Task: estimate the r²SCAN result for GaB₅As₆ (Cm).
Answer: average distance d_avg from As to the 4 nearest atoms 2.142 Å

Task: estimate the PBE result for Ga2Al2N2AsP (P2).
Answer: average distance d_avg from As to the 4 nearest atoms 2.370 Å and average distance d_avg from P to the 4 nearest atoms 2.327 Å

Q: What does PBE give for Al₆AsP₂Sb₃ (Cm)?
A: The average distance d_avg from As to the 4 nearest atoms is 2.543 Å and the average distance d_avg from P to the 4 nearest atoms is 2.459 Å.

Q: What does PBEsol give for Al₃Ga₃AsP₅ (Cm)?
A: The average distance d_avg from As to the 4 nearest atoms is 2.426 Å and the average distance d_avg from P to the 4 nearest atoms is 2.368 Å.

Task: estimate the PBEsol result for Ga4AlAs2P2Sb (Cm).
Answer: average distance d_avg from As to the 4 nearest atoms 2.456 Å and average distance d_avg from P to the 4 nearest atoms 2.382 Å

Task: estimate the r²SCAN result for ordered Ga₀.₈Al₀.₂Sb₀.₆As₀.₄ (Imm2).
Answer: average distance d_avg from As to the 4 nearest atoms 2.491 Å

Task: estimate the PBEsol result for Al₆AsP₃Sb₂ (C2).
Answer: average distance d_avg from As to the 4 nearest atoms 2.475 Å and average distance d_avg from P to the 4 nearest atoms 2.406 Å

Q: What does r²SCAN give for ordered Ga₀.₂₅Al₀.₇₅As (Pm)?
A: The average distance d_avg from As to the 4 nearest atoms is 2.457 Å.